Simulation summary

Y2MgAg3 (#164)
functional: DFT (r2SCAN)
unscreened Drude plasma energy: 3.61 eV
smallest eigenvalue of the unscreened plasma frequency tensor: 3.47 eV
lowest plasmon energy: 11.47 eV
Q_LSP (−ε′/ε″) at 633 nm: 0.71
solar-weighted absorptance of an optically thick sample: 35 %
visible light transmission (VLT) through a 10 nm film: 49 %

Ba2ZnGe (#11)
functional: DFT (r2SCAN)
optical absorption per unit volume of a small spherical particle in water between 400 and 700 nm: 19 μm²/μm³
optical absorption per unit volume of a small spherical particle in water between 700 and 1350 nm: 5.6 μm²/μm³

VCoB3 (Cmcm)
functional: DFT (r2SCAN)
reflectance (λ = 450 nm): 53 %
reflectance (λ = 550 nm): 51 %
reflectance (λ = 633 nm): 55 %
reflectance (λ = 650 nm): 56 %

WMo2Al8 (#12)
functional: DFT (r2SCAN)
single-crystal elastic constant C44: 135 GPa
single-crystal elastic constant C55: 122 GPa
single-crystal elastic constant C66: 139 GPa
single-crystal elastic constant C15: 7.7 GPa
single-crystal elastic constant C25: -18.4 GPa
single-crystal elastic constant C35: -9.9 GPa

Mg5PdCu4 (P4/mmm)
functional: DFT (r2SCAN)
width of the hyperbolic frequency range: 0.00 eV
⟨ε_2^inter⟩ (800–2500 nm): 26

ScMgGa (#194)
functional: DFT (r2SCAN)
minimum scandium–gallium bond distance d_min: 2.75 Å
d_NN(Mg–Mg): 2.94 Å

Mn3SnCl8 (#166)
functional: r2SCAN+U+rVV10
T_N: 7.4 K
T_MFA: 13 K
paramagnetic Curie temperature θ_p: 8.7 K
magnon band width: 2.2 meV
maximum spin wave speed c_max: 0.18 km/s

CsLa2CuS4 (Cmcm)
functional: r2SCAN+rVV10
minimum copper–sulfur bond distance d_min: 2.34 Å
minimum lanthanum–sulfur bond distance d_min: 2.80 Å
minimum cesium–sulfur bond distance d_min: 3.43 Å

Ca2Pt2Cu (#15)
functional: DFT (r2SCAN)
electronic DOS at the Fermi energy: 0.32 per eV per atom

Sr4CoTaO8 (#65)
functional: hybrid DFT (HSE06)
calculated electronic band gap: 3.80 eV

RbCrSnCl6 (#149)
functional: r2SCAN+U+rVV10
magnitude of m_s(Cr) with SOC: 2.73 μ_B

niobium monosulfide (NbS) (#8)
functional: DFT (r2SCAN)
average Bader charge of Nb: 1.14 e
average Bader charge of S: -1.14 e

C11H17Br2InN4OS (P-1)
functional: r2SCAN+rVV10
avg. Bader vol. (Br): 40.7 Å3

YRhGa3 (Pm-3m)
functional: DFT (r2SCAN)
electronic DOS at the Fermi energy: 0.44 per eV per atom

BaCmSi4N7 (#186)
functional: DFT (r2SCAN)
total magnetization: 0.00 μB per formula unit

CaFeO2Br (C2/m)
functional: r2SCAN+U
calculated smallest valence-to-conduction band separation at the same k-point: 2.73 eV